crystal; space group; system; method; result
TlBaF₅; No. 62; -; r2SCAN+rVV10; "calculated density 7.13 g cm⁻³; cohesion energy 4.31 eV per atom"
La₄NiSb₅; No. 129; spin polarisation off; r2SCAN+rVV10; enthalpy of formation -1.2 eV per atom
AuGeP; R3m; -; AFQMC on cohesion (with the RPA's size correction); "cohesive energy from auxiliary-field quantum Monte Carlo 3.79 eV per atom; ratio of the correlation contribution to the total cohesive energy 54 %"
Ag3InHfO5; Cm; -; r²SCAN; volume 14 Å3/atom
Hf₄O₅H₆; No. 11; -; r²SCAN; enthalpy of formation -2.1 eV per atom
ScTi2C2N; I4/mmm; -; r²SCAN; net magnetization 0.0 Bohr magnetons per atom
MgSnSe; No. 156; -; r2SCAN+rVV10; volume 29 Å3/atom
Sc₂Mn₃Ge; No. 40; -; r²SCAN; enthalpy of formation -0.4 eV per atom
Li2Fe3ScTe6; P-31m; -; r²SCAN; "calculated density 5.83 g cm⁻³; E_hull (compound itself excluded from the hull) 129 meV atom⁻¹; cohesion energy 3.45 eV per atom; total DOS at the Fermi energy 0.58 per eV per atom"
PbInTe; No. 166; -; optB86b-vdW; enthalpy of formation 0.0 eV per atom
4H-SrMnO₃; -; -; r2SCAN+U; "calculated density 5.42 g cm⁻³; E_hull (compound itself excluded from the hull) -31 meV atom⁻¹"
Ba4Mn2As2Te3; I4/mmm; -; HSE; calculated energy gap 1.3 eV
K₂Pt₃TiCl₁₂; No. 2; -; r²SCAN; volume 27 Å3/atom
CoNiGe; No. 194; -; r²SCAN; "calculated density 9.15 g cm⁻³; E_hull (compound itself excluded from the hull) 109 meV atom⁻¹; cohesion energy 4.49 eV per atom; total DOS at the Fermi energy 0.60 per eV per atom"
BaMnSc₂S₅; No. 62; -; r²SCAN; volume 22 Å3/atom
TaPtTe3; C2/m; -; r2SCAN+rVV10; "calculated density 9.25 g cm⁻³; E_hull (compound itself excluded from the hull) 45 meV atom⁻¹; cohesion energy 4.82 eV per atom; total DOS at the Fermi energy 0.17 per eV per atom"